We ran r2SCAN on r2SCAN+rVV10 geometries on a surface O atom (bonded to H and Ga, and to Ga of the adsorbate; donating an H bond to O; 0.5 Å below the adsorbate-free surface's top heavy atom; one of 2 alike) beside the adsorbed product of the step O-H* + O-GaEt2* → (O)2GaEt* + C2H6 (earlier: GaEt3 binds at O-H and loses Et as C2H6) on hydroxylated (010) surface of β-Ga2O3 with OH densities of 5.8 nm⁻² (terminal) and 5.8 nm⁻² (bridging) (coverage 0.73 × 10¹⁴ cm⁻²) (remark: the product may have lower forms) and found that its O Bader charge (ground state) is -1.35 e, its Bader charge on core-ionised O, counting the hole's positive charge is -0.83 e and its range (max − min) of O 1s shifts over like atoms in the initial-state approximation is 0.08 eV.

We ran r2SCAN on r2SCAN+rVV10 geometries on an O atom (bonded to W, and to Al of the surface) of intact adsorbed WOCl4 on bare alpha-Al2O3 (0001) (coverage 0.73 × 10¹⁴ cm⁻²) (remark: partly dissociated, with a bond stretched by over 18%; at best metastable, as a reacted form is lower; a bond of the surface opens) and found that its O Bader charge (ground state) is -1.01 e.

We ran r2SCAN on r2SCAN+rVV10 geometries on an O atom (in a molecule with no bond to the surface; bonded to C; accepting an H bond from O) of intact adsorbed butanal on α-cristobalite SiO2(101) with 2.4 OSiMe3 and 2.4 OH per nm² (coverage 0.61 per nm²) (remark: one of several forms of this termination; at best metastable, as a reacted form is lower; less sure, as electrons probably drifted into a level that the hole pulls down) and found that its Bader charge on core-ionised O, counting the hole's positive charge is -0.68 e and its number of electrons gained by the adsorbate on core-hole formation from Bader analysis, which overestimates the charge transfer is 0.14.

We ran r2SCAN on r2SCAN+rVV10 geometries on an O atom (bonded to H and C, and to Hf of the surface; donating 2 H bonds to O) of intact adsorbed 2,2,6,6-tetramethyl-3,5-heptanedione (enol) on hydroxylated monoclinic HfO2(-111), with 2.3 terminal OH and 2.3 bridging OH per nm² (coverage 0.57 per nm²) (remark: at best metastable, as a reacted form is lower) and found that its O Bader charge (ground state) is -1.27 e, its Bader charge on core-ionised O, counting the hole's positive charge is -0.79 e and its number of electrons gained by the adsorbate on core-hole formation from Bader analysis, which overestimates the charge transfer is 0.13.

When a surface O atom (bonded to H and 3 La; 0.3 Å below the adsorbate-free surface's top heavy atom; one of 2 alike) beside reacted SiCl4 (split into Cl3Si (on O) and Cl (on La)) on hydroxylated hexagonal La2O3(0001) surface at a coverage of 10.0 OH nm⁻² (coverage 0.83 × 10¹⁴ cm⁻²) is calculated with r2SCAN on r2SCAN+rVV10 geometries (remark: one of several forms of this termination; the surface is metastable, as it has a lower form; other products may be lower; a little less sure, as it converged slowly), the Bader charge on core-ionised O, counting the hole's positive charge is -0.81 e.

We ran DFT-r2SCAN on Mg on Hf's site next to Y on Zr's site in HfZrO4 in Pc (polar orthorhombic phase, Hf and Zr in alternate (001) planes, charge -1) and found that its Bader partial charge q on one oxygen atom lying 1.2 Å from the defect center is -0.79 e, its Bader partial charge q on one oxygen atom lying 2.0 Å from the defect center is -0.76 e, its Bader partial charge q on one oxygen atom lying 2.1 Å from the defect center is -1.36 e, its Bader partial charge q on one oxygen atom lying 2.2 Å from the defect center is -1.31 e, its Bader partial charge q on one oxygen atom lying 2.7 Å from the defect center is -1.36 e and its Bader partial charge q on one oxygen atom lying 2.8 Å from the defect center is -1.35 e.

When a surface O atom (bonded to H and Zr; accepting an H bond from N; 0.4 Å above the adsorbate-free surface's top heavy atom) beside intact adsorbed benzotriazole on hydroxylated monoclinic ZrO2 (-111) facet with 4.5 μ-OH groups per nm² (coverage 0.75 × 10¹⁴ cm⁻²) is calculated with r2SCAN on r2SCAN+rVV10 geometries (remark: at best metastable, as a reacted form is lower; a bond of the surface opens), the O Bader charge (ground state) is -1.29 e and the Bader charge on core-ionised O, counting the hole's positive charge is -0.80 e.